{"formula": "N adatom on Rh(111) already carrying 4.0 C atoms/nm²", "case": "lateral cell area: 1.01 nm²", "xc": "optB88-vdW//rev-vdW-DF2", "remark": "the same calculation in rev-vdW-DF2 missed its lab check on clean surfaces", "formation energy (against NH3(g) and H2(g)) [eV]": 0.83, "change in adsorption energy from the clean surface (positive if weaker) [eV]": 0.46}
{"formula": "rhombohedral germanium monotelluride", "case": "Ge-site Ga", "xc": "HSE06 hybrid DFT", "distance from the Ga atom to its nearest neighbour, Te (charge -1) [Å]": 2.95, "displacement of the Ga atom from the lattice site (charge -1) [Å]": 0.09}
{"formula": "isolated Ne⁰–Ti⁰ atom pair", "case": "zero of energy at infinitely separated atoms, lowest electronic state obtained", "xc": "scalar-relativistic ωB97M-V", "remark": "not checked against measurements", "interaction energy (0.125 Å apart) [eV]": 10904.4, "interaction energy (0.15 Å apart) [eV]": 7949.1, "interaction energy (0.2 Å apart) [eV]": 4573.0, "interaction energy (0.25 Å apart) [eV]": 2850.7, "interaction energy (0.3 Å apart) [eV]": 1906.5, "interaction energy (0.35 Å apart) [eV]": 1350.5}
{"formula": "amorphous SiO2 with 4.1 OH per nm²", "case": "reaction O-H* + O-Sn(NMe2)3* → (O)2Sn(NMe2)2* + HNMe2 (later ligand exchange; following O-H* + Sn(NMe2)4 → O-Sn(NMe2)3* + HNMe2; the grafted Sn is bonded to one O of the surface), 1.45 nm² cell", "xc": "r2SCAN+rVV10", "remark": "not checked against measurements; one patch of a glass that a learned potential made", "reaction energy (to the separated products) [eV]": 0.37, "reaction energy (to the adsorbed products, before desorption) [eV]": -0.55, "desorption energy of the gaseous product [eV]": 0.92}